Computed values

[r2SCAN meta-GGA] B replacing Si at the coincidence heterointerface of the tetragonal polymorph of MoSi2, (110) face, and the Ti-terminated (111) face of TiN, 0.71 nm² of interface per solute atom, surface cell ratio 4:9, relative rotation 0.1°, residual TiN strain 0.9% / 0.6% (remark: not checked against measurements; an idealized interface, with no sites tried inside the TiN; the conductor would break within itself first): segregation energy at the TiN fracture surface relative to substitutional solute in bulk MoSi2 (negative if favourable) = 0.23 eV